Computed values

compound  system  method  remark  result
V_O in a monoclinic-HfO2(010) stack between TiN(001) electrodes  9.5 Å from the electrode's outer plane at interface 1, in the monoclinic HfO2, at a site bonded to 4 Hf, 9.4×10¹³ per cm²  LAK  one site in one model; not checked against measurements  formation energy at the Fermi energy of the electrode, using the O2 molecule as the chemical potential reference 6.69 eV; E(O in the electrode on an inner N site, that N displaced towards or into the interface) − E(O at this site) 6.96 eV; gettering energy of this site's O at pre-existing N vacancies in the electrode (negative = favorable) 2.25 eV; ΔE for O transfer from this site to the nearest interface (negative = exothermic) 0.15 eV
interstitial N in a stack of orthorhombic Hf0.5Zr0.5O2 between TiN(111) electrodes with 5.6 more O per nm²  1.4 Å from the electrode's outer plane at interface 2, 6.3×10¹³ per cm²  LAK  one site in one model; the defect moves or rebonds away from this site; not checked against measurements  formation energy at the Fermi energy of the electrode, using the N2 molecule as the chemical potential reference -1.29 eV
F_O substitution in the Mo(110)/amorphous SiO2/Mo(110) sandwich containing 1.8 extra O per nm²  9.1 Å from the electrode's outer plane at interface 1, in the amorphous SiO2, at a site bonded to 2 Si, 8.9×10¹³ per cm²  LAK  one site in one model; includes a wider rearrangement of the stack; a lone defect's would differ; not checked against measurements  formation energy at the metal gate Fermi level, chemical potentials from F2 and O2 molecules 2.06 eV
V_O in a stack of (001) m-HfO2 between (001) TaC electrodes  4.6 Å from the electrode's outer plane at interface 1, in the monoclinic HfO2, at a site bonded to 3 Hf, 7.5×10¹³ per cm²  DFT-HSE06  one site in one model; not checked against measurements  formation energy at the Fermi energy of the electrode, using the O2 molecule as the chemical potential reference 6.40 eV; reaction energy for O scavenging from this site by the electrode, interstitial incorporation in its interior (negative = exothermic) 7.88 eV; gettering energy of this site's O at pre-existing C vacancies in the electrode (negative = favorable) 4.11 eV; ΔE for O transfer from this site to the nearest interface (negative = exothermic) 2.78 eV
an O vacancy in a stack of orthorhombic Hf0.5Zr0.5O2 between W(001) electrodes with 6.0 more O per nm²  2.1 Å from the electrode's outer plane at interface 1, at a site bonded to 1 W + 2 Zr, 7.5×10¹³ per cm²  DFT-r2SCAN  one site in one model; not checked against measurements  formation energy at the Fermi energy of the electrode, using the O2 molecule as the chemical potential reference 4.72 eV; reaction energy for O scavenging from this site by the electrode, interstitial incorporation in its interior (negative = exothermic) 4.61 eV; ΔE for O transfer from this site to the nearest interface (negative = exothermic) 0.54 eV
N substituting for O in a stack of monoclinic HfO2(010) sandwiched between Mo(110) electrodes with 5.6 extra O atoms/nm²  4.5 Å from the electrode's outer plane at interface 1, in the monoclinic HfO2, at a site bonded to 3 Hf, 9.4×10¹³ per cm²  LAK  one site in one model; not checked against measurements  formation energy at the metal gate Fermi level, chemical potentials from N2 and O2 molecules 3.72 eV
a Ti vacancy in a stack of monoclinic ZrO2(010) between TiN(001) electrodes with 5.5 more O per nm²  4.3 Å inside the electrode from interface 1, at a site bonded to 6 N, 9.2×10¹³ per cm²  DFT-PBEsol  one site in one model; not checked against measurements  formation energy at the electrode's Fermi level (against hcp Ti) 3.95 eV
F_O substitutional defect in an Ru(0001)/amorphous HfO2/Ru(0001) metal-insulator-metal stack  3.0 Å from the electrode's outer plane at interface 1, in the amorphous HfO2, at a site bonded to 3 Hf + 1 Ru, 10.5×10¹³ per cm²  LAK  one site in one model; the defect moves or rebonds away from this site; includes another atom's leaving its site; includes a wider rearrangement of the stack; far spins add noise; not checked against measurements  formation energy at the metal gate Fermi level, chemical potentials from F2 and O2 molecules -0.56 eV
F substituting for O in a stack of amorphous HfO2 sandwiched between Ti3AlC(001) electrodes  1.8 Å from the electrode's outer plane at interface 1, at a site bonded to 1 Al + 2 Hf, 7.2×10¹³ per cm²  DFT-HSE06  one site in one model; includes a wider rearrangement of the stack; run without spin; not checked against measurements  formation energy at the metal gate Fermi level, chemical potentials from F2 and O2 molecules 0.68 eV
O vacancy in an W(110)/amorphous HfO2/W(110) stack with 6.2 more O per nm²  8.0 Å from the electrode's outer plane at interface 2, in the amorphous HfO2, at a site bonded to 3 Hf, 8.8×10¹³ per cm²  DFT-HSE06  one site in one model; not checked against measurements  formation energy at the Fermi energy of the electrode, using the O2 molecule as the chemical potential reference 6.89 eV; reaction energy for O scavenging from this site by the electrode, interstitial incorporation in its interior (negative = exothermic) 7.47 eV; ΔE for O transfer from this site to the nearest interface (negative = exothermic) 2.89 eV
O_i in a stack of amorphous SiO2 between Ru(0001) electrodes at 1.1 excess O per square nanometre  1.2 Å from the electrode's outer plane at interface 1, 10.5×10¹³ per cm²  LAK  one site in one model; only metastable here; only one void was searched; not checked against measurements  formation energy at the Fermi energy of the electrode, using the O2 molecule as the chemical potential reference -2.85 eV
Si on Hf's site in a stack of monoclinic HfO2(001) between TaN(001) electrodes  2.5 Å from the electrode's outer plane at interface 1, at a site bonded to 1 N + 6 O, 7.5×10¹³ per cm²  DFT-HSE06  one site in one model; includes a wider rearrangement of the stack; a hybrid's energy for a metal is a doubtful reference; not checked against measurements  E_form at the electrode EF (vs. Si and hcp Hf) 3.51 eV
interstitial Cl atom in a symmetric Mo(110)/amorphous Al2O3/Mo(110) structure  2.6 Å from the electrode's outer plane at interface 1, 8.9×10¹³ per cm²  DFT-HSE06  one site in one model; not checked against measurements  formation energy at the Fermi energy of the electrode, using the Cl2 molecule as the chemical potential reference -1.53 eV